Simulation summary

## K3UNb2O9 (P-3m1)
r2SCAN+U results
U-site μ_spin magnitude (incl. SOC): 0.83 μ_B
total spin magnetization with SOC: 0.94 μB per formula unit

## VNiAu (I4mm)
r²SCAN results
V-site μ_spin magnitude (incl. SOC): 1.31 μ_B

## Rb3Ba2NpO6 (C2/m)
r2SCAN+U results
Np-site μ_spin magnitude (incl. SOC): 1.73 μ_B
total spin magnetization with SOC: 1.87 μB per formula unit

## NaCaNpCl6 (P-31c)
r2SCAN+rVV10 results
Np-site μ_spin magnitude (incl. SOC): 3.55 μ_B
total spin magnetization with SOC: 3.87 μB per formula unit

## K2AgPu2S6 (C2/m)
r2SCAN+rVV10 results
Ag-site μ_spin magnitude (incl. SOC): 0.16 μ_B
Pu-site μ_spin magnitude (incl. SOC): 3.76 μ_B
S-site μ_spin magnitude (incl. SOC): 0.17 μ_B
total spin magnetization with SOC: 6.74 μB per formula unit

## PuIn3Cl6 (P21/c)
r2SCAN+U results
Pu-site μ_spin magnitude (incl. SOC): 4.55 μ_B
total spin magnetization with SOC: 4.85 μB per formula unit

## Sn2Eu2O7 pyrochlore
r²SCAN results
Eu-site μ_spin magnitude (incl. SOC): 5.94 μ_B
total spin magnetization with SOC: 11.95 μB per formula unit

## FeIrCuZn (I-4m2)
r²SCAN results
Fe-site μ_spin magnitude (incl. SOC): 3.19 μ_B

## Ti2YNa3Te6 (C2/m)
r2SCAN+rVV10 results
Ti-site μ_spin magnitude (incl. SOC): 0.94 μ_B
total spin magnetization with SOC: 2.01 μB per formula unit

## Sn3Pt2PdYbCe2 (Amm2)
r²SCAN results
Ce-site μ_spin magnitude (incl. SOC): 0.87 μ_B
Yb-site μ_spin magnitude (incl. SOC): 0.16 μ_B

## MnSeI (Pmmn)
r2SCAN+rVV10 results
Mn-site μ_spin magnitude (incl. SOC): 3.97 μ_B
total spin magnetization with SOC: 4.01 μB per formula unit

## InAuMnTe3 (Pnma)
r2SCAN+rVV10 results
Mn-site μ_spin magnitude (incl. SOC): 4.14 μ_B
total spin magnetization with SOC: 4.17 μB per formula unit

## Pt4Pd3Ru (I4/mmm)
r²SCAN results
Ru-site μ_spin magnitude (incl. SOC): 1.68 μ_B

## ZnIr3Cr2 (P4/mmm)
r²SCAN results
Cr-site μ_spin magnitude (incl. SOC): 2.42 μ_B

## WVAsP (Pmn21)
r²SCAN results
V-site μ_spin magnitude (incl. SOC): 0.87 μ_B

## AlGa2IrGd3Ge2 (Amm2)
r²SCAN results
Gd-site μ_spin magnitude (incl. SOC): 7.05 μ_B

## PuUKCl6 (P-31c)
r2SCAN+U results
U-site μ_spin magnitude (incl. SOC): 2.65 μ_B
Pu-site μ_spin magnitude (incl. SOC): 5.27 μ_B
total spin magnetization with SOC: 8.76 μB per formula unit

## CeAcB2O6 (C2/c)
r2SCAN+U results
Ce-site μ_spin magnitude (incl. SOC): 0.94 μ_B
total spin magnetization with SOC: 0.99 μB per formula unit

## AcGeIrO6 (P-31c)
r²SCAN results
Ir-site μ_spin magnitude (incl. SOC): 0.80 μ_B

## IrCd2Li3O6 (C2/m)
r²SCAN results
Ir-site μ_spin magnitude (incl. SOC): 0.77 μ_B

## Pt2KF11 (Ibam)
r²SCAN results
Pt-site μ_spin magnitude (incl. SOC): 0.29 μ_B
total spin magnetization with SOC: 1.52 μB per formula unit

## HfNp3Na3S8 (R-3m)
r²SCAN results
Np-site μ_spin magnitude (incl. SOC): 3.48 μ_B
total spin magnetization with SOC: 11.60 μB per formula unit

## ULiI4 (C2/m)
r2SCAN+rVV10 results
U-site μ_spin magnitude (incl. SOC): 2.70 μ_B

## CuAgTl2Cl6 (I4/mmm)
r2SCAN+U+rVV10 results
Cu-site μ_spin magnitude (incl. SOC): 0.32 μ_B

## SnPuCsCl6 (P312)
r2SCAN+U results
Pu-site μ_spin magnitude (incl. SOC): 4.56 μ_B
total spin magnetization with SOC: 4.85 μB per formula unit

## U2YLi3Te6 (C2/m)
r2SCAN+rVV10 results
U-site μ_spin magnitude (incl. SOC): 2.60 μ_B

## IrGd6O12 (R-3)
r²SCAN results
Gd-site μ_spin magnitude (incl. SOC): 6.80 μ_B
Ir-site μ_spin magnitude (incl. SOC): 1.14 μ_B

## Pu2CuKCl8 (P-1)
r2SCAN+rVV10 results
Pu-site μ_spin magnitude (incl. SOC): 4.58 μ_B
total spin magnetization with SOC: 9.71 μB per formula unit

## SnMnSr (P4/nmm)
r²SCAN results
Mn-site μ_spin magnitude (incl. SOC): 4.23 μ_B

## GaNi4Pu2Si3 (P-4m2)
r²SCAN results
Pu-site μ_spin magnitude (incl. SOC): 4.42 μ_B

## AmKSiSe4 (P21)
r2SCAN+rVV10 results
Am-site μ_spin magnitude (incl. SOC): 5.81 μ_B
total spin magnetization with SOC: 5.86 μB per formula unit

## AgNpO2(SeO3) (P-1)
r²SCAN results
Np-site μ_spin magnitude (incl. SOC): 1.50 μ_B
total spin magnetization with SOC: 1.89 μB per formula unit